Calculated properties

With optB86b-vdW, we obtain for Al2Te3 bilayer (α-In2Se3 type) with the upper layer fourfold side down on the lower layer fourfold side up, sliding from AcBbA BcCaB to AcBbA CaAbC (anion positions in capital letters, lowest atomic plane first) (remark: not checked against measurements; sensitive to the choice of valence shells; a change to the β form may be easier than sliding) a sliding energy barrier of 19.49 meV per unit cell and an area-normalised energy barrier to interlayer sliding of 1.346 meV/Å².
Calculations on an antiparallel CdCl2/SnSe2 heterobilayer (CdCl2 on top) sliding from AbC AcB to AbC BaC stacking (site letters run upward, cations lowercase and anions uppercase, layers constrained to equal in-plane lattice constants) with r2SCAN+rVV10 (remark: not checked against measurements) yield an energy barrier for layer sliding, leaving AbC AcB stacking of 14.19 meV per unit cell, an areal sliding energy barrier out of AbC AcB stacking of 1.126 meV/Å², an energy barrier for layer sliding, leaving AbC BaC stacking of 12.68 meV per unit cell and a maximum lateral shear stress between the layers, starting from AbC AcB stacking of 250 MPa.